HSE06 with spin–orbit coupling gives free carriers (electrons) in orthorhombic RuSbAs in Pmn2₁, orthorhombic an absolute Seebeck coefficient S(T = 600 K) at doping level N = 1e+18 cm⁻³ of -580 μV K⁻¹, an absolute Seebeck coefficient S(T = 600 K) at doping level N = 1e+19 cm⁻³ of -396 μV K⁻¹, an absolute Seebeck coefficient S(T = 600 K) at doping level N = 1e+20 cm⁻³ of -211 μV K⁻¹ and an absolute Seebeck coefficient S(T = 600 K) at doping level N = 1e+21 cm⁻³ of -74 μV K⁻¹.
r²SCAN with spin–orbit coupling predicts that holes in monoclinic titanium trisulfide in P2₁/m, monoclinic (remark: The undoped crystal's own electrons and holes change the coefficient by 10 μV/K or more up to 10¹⁹ per cm³ at 600 K and up to 10¹⁹ at 900 K, and the second set's often at heavier doping and lower temperature too. Those values hang on the gap, and on giving electrons and holes the same relaxation time. r2SCAN usually makes a gap too narrow. HSE06 gives these bands a gap of 1.08 eV) has an absolute Seebeck coefficient S(T = 600 K) at doping level N = 1e+18 cm⁻³ of 273 μV K⁻¹, an absolute Seebeck coefficient S(T = 600 K) at doping level N = 1e+19 cm⁻³ of 402 μV K⁻¹, an absolute Seebeck coefficient S(T = 600 K) at doping level N = 1e+20 cm⁻³ of 220 μV K⁻¹ and an absolute Seebeck coefficient S(T = 600 K) at doping level N = 1e+21 cm⁻³ of 94 μV K⁻¹.
r²SCAN with spin–orbit coupling gives free carriers (electrons) in monoclinic arsenic pentasulfide in C2/c, monoclinic an absolute Seebeck coefficient S(T = 600 K) at doping level N = 1e+18 cm⁻³ of -714 μV K⁻¹, an absolute Seebeck coefficient S(T = 600 K) at doping level N = 1e+19 cm⁻³ of -516 μV K⁻¹, an absolute Seebeck coefficient S(T = 600 K) at doping level N = 1e+20 cm⁻³ of -317 μV K⁻¹ and an absolute Seebeck coefficient S(T = 600 K) at doping level N = 1e+21 cm⁻³ of -115 μV K⁻¹.
r²SCAN with spin–orbit coupling predicts that holes in triclinic C₈H₈O₄Zn in P-1, triclinic (remark: The holes are so heavy that they may hop rather than move in bands, which the calculation assumes) has an absolute Seebeck coefficient S(T = 600 K) at doping level N = 1e+18 cm⁻³ of 748 μV K⁻¹, an absolute Seebeck coefficient S(T = 600 K) at doping level N = 1e+19 cm⁻³ of 550 μV K⁻¹, an absolute Seebeck coefficient S(T = 600 K) at doping level N = 1e+20 cm⁻³ of 351 μV K⁻¹ and an absolute Seebeck coefficient S(T = 600 K) at doping level N = 1e+21 cm⁻³ of 143 μV K⁻¹.